First-principles data

With DFT (r2SCAN), we obtain for a neutral magnesium vacancy (VMg) (site 3 of 4) in Mg$_{3}$Y$_{2}$ (P4/mmm, no. 123) (40-atom cell) a largest displacement magnitude among host-lattice atoms of 0.133 Å.
Calculations on a neutral rubidium interstitial (Rb$_{\mathrm{i}}$) in Rb$_{2}$CrF$_{6}$ (Fm$\bar{3}$m, no. 225) (36-atom cell) with DFT (r2SCAN) yield a largest displacement magnitude among host-lattice atoms of 0.562 Å.